r²SCAN+rVV10//rev-vdW-DF2 gives CH$_2$/Ru(10-15) (remark: the same calculation in rev-vdW-DF2 missed its lab check) a formation energy (against CH4(g) and H2(g)) of 0.31 eV.

r2SCAN meta-GGA gives the Σ3 (11-1)/(-1-15) asymmetric tilt grain boundary about [1-10] in IrAl (CsCl structure) (remark: not checked against measurements) a work of separation of 4.27 J/m².

harmonic transition-state theory on rev-vdW-DF2 predicts that MoI$_3$* → MoI$_2$* + I* on Mo(110) (remark: this method missed its lab check on barriers; a bond is so stretched that an adsorbate may be little more than its pieces; the barrier may be too low, as DFT didn't follow the whole path) has a log10 of the forward rate constant in s⁻¹ (200 °C) of 11.1, a log10 of the forward rate constant in s⁻¹ (300 °C) of 11.4, a log10 of the forward rate constant in s⁻¹ (400 °C) of 11.5 and a log10 of the backward rate constant in s⁻¹ (300 °C, per site at unit coverages) of 8.2.

rev-vdW-DF2 predicts that the reaction Ni(CH2CHCH2)(Cp)* → Ni(cyclo[CCHCHCHCH])(CH2CHCH2)* + H* on Al/Ni-terminated NiAl(110) precovered with 3.2 I per nm² (slab area 0.94 × 10⁻¹⁴ cm² per cell) has a C-H distance in the transition state (breaking bond) of 1.59 Å, a magnitude of the transition state's imaginary frequency (rigid slab) of 953 cm-1, a net Bader charge on the adsorbate in the transition state of -0.33 e and a zero-point correction to the forward barrier of -0.18 eV.

HSE06 hybrid DFT gives the fluorine–fluorine complex ($\mathrm{F_{O}}$–$\mathrm{F_{i}}$) in quartz (silica) (space group P3$_2$21) (charge -1, spin 1/2, about C1 symmetry, nucleus: O with 2 Si at 1.60 to 1.69 Å, 3.41 Å from the atom with the most spin) (remark: this charge is never the stable one) an isotropic ¹⁷O hyperfine coupling a of -14.8 MHz, an axial ¹⁷O hyperfine coupling b (A∥ = a + 2b) of -2.36 MHz, a quadrupole coupling eQVzz/h of ¹⁷O of -5.69 MHz, a field-gradient asymmetry η of 0.30, a net spin on the atom (in its Voronoi cell) of 0.022 electrons and a net s spin on the atom (in its PAW sphere) of 0.002 electrons.

B2GP-PLYP-D3(BJ)//ωB97X-D3(BJ) predicts that the gas-phase dissociative ionization e⁻ + MoO2MeCl → MoO2Me⁺ + Cl + 2 e⁻ (remark: not checked against measurements) has a thermochemical threshold energy at 0 K of 12.95 eV.

r²SCAN+rVV10 gives a shorted capacitor of wurtzite ZnO (0001) between Nb-ended NbN(111) electrodes (8 cation planes thick, rock-salt NbN strained to fit the film, single domain) (remark: not checked against measurements; an interface reacted; carriers spilled into the film in r2SCAN+rVV10, so barriers and fields reflect a pinned band edge, not the interface) an out-of-plane zero-field polarization of the structure in the film's middle (counted from the layered hexagonal structure) of 88.0 μC/cm² and an electric displacement field in the film's middle of 90.5 μC/cm².

DFT (PBEsol) predicts that a TiO$_2$/HfO$_2$ superlattice (rutile phase, (001) stacking) (single-domain I-4 phase at 0 K, repeating sequence of 2 and 2 cation layers, strain clamped at the stress-free state, undistorted rutile axes with a ≤ b) (remark: the same calculation in r2SCAN+rVV10 missed its lab check; functionals give different space groups; undoped rutile TiO2 comes out much too soft) has a permittivity between fields of ±1 MV/cm (normal to the layers) of 56.8, a polarization induced by 1 MV/cm (normal to the layers) of 4.94 μC/cm² and an energy density stored at 1 MV/cm (normal to the layers) of 2.46 J/cm³.